Simulation summary

DFT-r2SCAN run on Na3Os5Pb2 intermetallic (space group No. 10) finished: ρ = 10.88 g/cc, energy relative to the most stable decomposition products = 100 meV/atom, cohesive energy = 4.98 eV/atom, D(E_F) = 0.53 per eV per atom
DFT-r2SCAN run on LuCoC (lutetium cobalt carbide) (space group No. 131) finished: ρ = 9.55 g/cc, energy relative to the most stable decomposition products = -31 meV/atom, D(E_F) = 0.34 per eV per atom
DFT-r2SCAN run on Sc2Ge5 (scandium germanide) (space group No. 74) finished: ρ = 5.20 g/cc, energy relative to the most stable decomposition products = 39 meV/atom, cohesive energy = 4.39 eV/atom, D(E_F) = 0.31 per eV per atom
r2SCAN+U+rVV10 run on CuCoO(AsO4) (space group P-1) finished: ρ = 5.39 g/cc, energy relative to the most stable decomposition products = 42 meV/atom
DFT-r2SCAN run on MoSi2O7 (space group No. 5) finished: ρ = 2.80 g/cc, energy relative to the most stable decomposition products = 59 meV/atom, cohesive energy = 6.07 eV/atom
HSE06+D3 run on Ti8OsCu2Te (titanium osmium copper telluride) (space group No. 13) finished: ρ = 7.61 g/cc, energy relative to the most stable decomposition products = 38 meV/atom
r2SCAN+rVV10 run on Ti2SnO5 (titanium tin oxide) (space group No. 147) finished: ρ = 4.62 g/cc, energy relative to the most stable decomposition products = 45 meV/atom, cohesive energy = 6.30 eV/atom
r2SCAN+rVV10 run on CuC8 (copper carbide) (space group No. 47) finished: ρ = 3.25 g/cc, cohesive energy = 7.00 eV/atom, D(E_F) = 0.137 per eV per atom
DFT-r2SCAN run on TaRh3Si (tantalum rhodium silicide) (space group No. 10) finished: ρ = 12.20 g/cc, energy relative to the most stable decomposition products = 68 meV/atom, cohesive energy = 6.49 eV/atom, D(E_F) = 0.45 per eV per atom
r2SCAN+rVV10 run on MgTiTe (magnesium titanium telluride) (space group No. 156) finished: ρ = 3.90 g/cc, energy relative to the most stable decomposition products = 109 meV/atom, cohesive energy = 3.66 eV/atom, D(E_F) = 0.27 per eV per atom
r2SCAN+rVV10 run on Cu4OI2 (space group No. 5) finished: ρ = 6.04 g/cc, energy relative to the most stable decomposition products = 42 meV/atom, cohesive energy = 3.48 eV/atom
DFT-r2SCAN run on Cu3GaO6 (space group P-3m1) finished: ρ = 5.81 g/cc, energy relative to the most stable decomposition products = 138 meV/atom, cohesive energy = 4.01 eV/atom